DFT results

We ran PBEsol on the (010) facet of Pt2In3Al (Cmmm, #65) (6.3 Å film) and found that its electronic density of states near the Fermi level (within about 0.2 eV) is 0.502 states/eV per atom. When the (110) surface of AgAlTe2 (I-42d) (8.8 Å film) is calculated with LDA, the average distance from each atom to its closest neighbor is 2.597 Å, the height difference between the highest and lowest nuclei in the film is 7.656 Å and the closest atom–atom distance is 2.508 Å. When Ga2AlPAs2 (P3m1, #156) is calculated with PBE, the mean atomic volume is 22.7 Å3/atom. When the (010) facet of CoNiGeSi (Pmc21, #26) (17.3 Å film) is calculated with PBEsol, the electronic density of states near the Fermi level (within about 0.2 eV) is 0.367 states/eV per atom. We ran revPBE on the (10-10) facet of Ti3CN2 (P-3m1, #164) (10.4 Å film) (remark: doubtful: it includes the strain energy of another functional's geometry) and found that its E_surf is 2.97 J/m2. We ran PBE on B substituting for Ge (next to 1 Ge and 3 Sn) in SnGe3 (R3m) (1 in 21) and found that its electronic density of states near the Fermi level (within about 0.4 eV) is 0.125 states/eV per atom. We ran r²SCAN on La2MgZn (P4/mmm, #123) and found that its electronic density of states near the Fermi level (within about 0.4 eV) is 0.940 states/eV per atom and its mixing enthalpy with respect to Pm-3m LaZn and Pm-3m LaMg is 32.86 meV atom⁻¹. When a neutral germanium self-interstitial (Ge_i) in Sn2SiGe3 (P3m1, #156) (24-atom cell, from the pure elements) is calculated with PBEsol, the formation enthalpy is 2.10 eV.